Simulation summary

Task: estimate the PBEsol on HSE06 geometries result for Mg on B's site next to Mg on B's site in h-BN (P63/mmc) (at the measured lattice, charge -1, spin 1/2, about C1 symmetry, nucleus: N with 2 B at 1.40 to 1.41 Å and 1 Mg at 1.97 Å, 2.66 Å from the atom with the most spin) (remark: this charge is never the stable one).
Answer: ¹⁴N isotropic hyperfine coupling constant 18.7 MHz, ¹⁴N anisotropic hyperfine constant b (A∥ = a + 2b) 5.90 MHz, quadrupolar coupling constant CQ for nitrogen-14 -2.04 MHz and net spin within the atom's Voronoi cell 0.112 electrons

Q: What does r2SCAN meta-GGA give for niobium metal (#229) (tensile loading in the [111] direction, uniaxial stress state)?
A: The volume change at 10% tensile strain is 1.6 %, the volume change at 12.5% tensile strain is 2.6 %, the volume change at 15% tensile strain is 3.7 %, the volume change at 17.5% tensile strain is 4.8 %, the volume change at 20% tensile strain is 6.0 % and the volume change at 22.5% tensile strain is 7.3 %.

Task: estimate the HSE06 on r2SCAN geometries result for an O atom (bonded to 2 Ga and 1 Zn at 1.84 to 1.96 Å) in Ga-Zn-O in the amorphous phase (Ga:Zn at. ratio 5:1) (defect-free quenched configuration #5) (remark: such values missed their lab check; a learned potential made the glass).
Answer: oxygen-17 quadrupolar coupling C_Q 5.17 MHz

Q: What does r2SCAN with HSE06 band edges give for B in an interstitial position (Bᵢ) in ordered In₀.₅Al₀.₅P (#115) (remark: a lower state may be missing; such peaks were too low in GaN)?
A: The Eem (radiative h⁺ capture, initial charge 0) is 1.12 eV.

Task: estimate the r2SCAN meta-GGA result for a H–vacancy defect pair (Hᵢ–V(S)) in sphalerite (zinc sulphide) (charge +1, C2v symmetry, local vibrational mode: the 3rd highest of 3, a bend or wag of H across its bonds to Zn and Zn).
Answer: fractional contribution of the defect's hydrogen atom to the kinetic energy of the mode 0.98 and displacement angle θ relative to ⟨110⟩ (defect H) 0 degrees

Q: What does r2SCAN+rVV10 give for the band of the As-Si stretch of Si bonded to As and three C (one mode per cell) at the reacting site after the step SiMe3(NMe2) → SiMe3* + NMe2* on bare (110) surface of InAs (1.6 nm² supercell) (remark: the product may have lower forms)?
A: The harmonic wavenumber is 342 1/cm and the harmonic band position after H → D exchange is 322 1/cm.

Task: estimate the r2SCAN+rVV10 result for F replacing one S atom in isolated 1L puckered SnS (remark: a lower bound, as the guest's own compounds aren't counted; not checked against measurements).
Answer: defect formation energy in the neutral charge state, Sn-rich limit, F₂ gas as the F reservoir -2.20 eV and defect formation energy in the neutral charge state, S-rich limit, F₂ gas as the F reservoir -1.43 eV

Q: What does r2SCAN+rVV10 give for one H2 molecule in amorphous GeO2 (at one cell's bottleneck, in a ring of 8 Ge and 8 O atoms, centred 2.21 Å from the nearest atom of the undisturbed glass, closest contact H to O 2.07 Å, at the transition state) (remark: a learned potential made the glass)?
A: The QTAIM charge of the molecule is 0.00 e, the molecular bond length d is 0.742 Å, the largest single-atom displacement of the glass network is 0.23 Å and the energy cost of deforming the glass is 0.07 eV.

Q: What does harmonic transition-state theory on rev-vdW-DF2 give for CH₃C(CH)NH₂* → CH₂C(CH)NH₂* + H* on Al/Cu-terminated θ-CuAl₂(101) (remark: this method missed its lab check on barriers)?
A: The log10(kf/s⁻¹) at 200 °C is 1.7, the log10(kf/s⁻¹) at 300 °C is 3.6 and the log10(kf/s⁻¹) at 400 °C is 4.9.

Q: What does GGA-PBEsol give for the band of the bend of OH bonded to Si (one mode per cell) at the reacting site before the step O-HfCl(OH)2* + H2O → O-Hf(OH)3* + HCl (earlier: HfCl4 binds at O-H and loses Cl as HCl, then H2O replaces the grafted group's Cl with OH, releasing HCl (twice)) on α-cristobalite SiO2(101) with 4.9 single silanols per nm² (1.6 nm² cell) (remark: not checked against measurements)?
A: The infrared band strength per cell for out-of-plane polarisation is 25 km/mol.

Task: estimate the r2SCAN+rVV10 result for perovskite SrHfO3 with 1 Zn for Hf and 2 La for Sr in 8 formula units (lowest arrangement found, stress-free, space group P1, pseudocubic axes a ≤ b ≤ c) (remark: not checked against measurements; includes local shifts around the defects).
Answer: mean Hf polar displacement along the a axis 0.003 Å, mean polar off-centring of hafnium along the b axis 0.008 Å, site-averaged Hf polar displacement δc 0.009 Å and P_ionic from formal oxidation states 4.1 μC/cm2

Task: estimate the HSE06 hybrid DFT result for a Nb-on-Ga substitution (NbGa) in monoclinic gallium(III) oxide (charge +1, spin 1/2, on the Ga site with 6 O at a mean 2.00 Å, about Cs symmetry, nucleus: Ga with 4 O at 1.82 to 1.85 Å, 3.35 Å from the atom with the most spin, mean of 2 alike) (remark: the isotropic part lacks core polarization).
Answer: smallest-magnitude principal value of the ⁶⁹Ga hyperfine tensor 63.4 MHz, ⁶⁹Ga principal hyperfine coupling constant (second largest in magnitude) 63.9 MHz and gallium-69 hyperfine parameter along the principal axis of strongest coupling 70.8 MHz

Q: What does r2SCAN on HSE06 geometries give for an Al–Al defect pair (AlSi–AlSi) in 4H-silicon carbide (#186) (4H polytype, charge 0, spin 1, on the quasi-cubic site of Si and the quasi-cubic site of Si, about Cs symmetry, nucleus: C with 3 Si at 1.86 Å and 1 Al at 1.97 Å, 3.26 Å from the atom with the most spin, mean of 2 alike) (remark: the ground state is unsure; probably depends on the cell's size)?
A: The net spin within the atom's Voronoi cell is 0.074 electrons.

Task: estimate the r2SCAN meta-GGA result for a regular Si-N bond near the interface of nitrided SiO2 on the polar faces of 4H-SiC (1.6 Å into the amorphous SiO2 from interface 1, the Si face, (0001), of 4H-SiC against nitrided SiO2, total charge 0, reaction: Si-N + H2 → Si-H + H-N) (remark: one path at one site in one model; may include a change elsewhere in the stack; only H's modes are counted; not checked against measurements).
Answer: ZPE correction to the forward barrier (H) 0.074 eV, zero-point energy contribution to the forward reaction barrier for deuterium 0.052 eV, zero-point shift of the backward barrier, protium -0.170 eV, ZPE(transition state) − ZPE(final state) for deuterium -0.120 eV, change in reaction energy due to zero-point energy, for hydrogen 0.244 eV and reaction ZPE change, products minus reactants, with D 0.173 eV

Task: estimate the RPBE//rev-vdW-DF2 result for CO adsorbed on Al-terminated RuAl(100) precovered with 11.2 CO per nm² (1.07 nm² surface supercell) (remark: the same calculation in rev-vdW-DF2 missed its lab check on clean surfaces).
Answer: adsorption energy ΔE_ads (exothermic negative) 0.02 eV

Task: estimate the r2SCAN meta-GGA result for Pmc21 MgZnO₂ doped with 2.6×10^21 cm^-3 H on O sites (6.25% substitution) (ordered alloy, periodic array of neutral dopants, site beside 2 Mg and 2 Zn, at the undoped r2SCAN lattice, site symmetry m, no spin-orbit coupling) (remark: the same calculation in HSE06 missed its lab check; another form is close in energy, and other methods may prefer it).
Answer: conductivity effective mass along a for the undoped host with rigid bands filled to the same electron concentration 0.591 m_0, optical effective mass along b of the undoped host in the rigid-band approximation at the same electron concentration 0.612 m_0 and optical effective mass along the c axis (undoped host, rigid bands, same electron concentration) 0.599 m_0